Compound  Space group  Case  Theory  Remark  Vacuum work function [eV]
(010) Ca3Pd2Au surface  Cmmm  14.8 Å film  PBEsol  -  2.78
(101) RhCo surface  I41/amd  13.0 Å film  HSE12s  doubtful  4.23
(010) Cd2SSe surface  Pmmn  11.0 Å film  LDA  doubtful  5.38
(11-20) FeCoNi3 surface  R3m  8.6 Å film  PBEsol  -  4.55
CaLa2Ag6  P6/mmm  (10-10) surface, 14.3 Å film  r2SCAN  -  3.42
(100) Ti2Pt2In surface  P4/mbm  3.7 Å film  PBEsol  -  4.32
(010) Pd4Cu3In2 surface  C2/m  6.0 Å film  optB88-vdW  -  4.66
(010) La8AgSn2 surface  C2/m  8.0 Å film  r2SCAN  -  2.97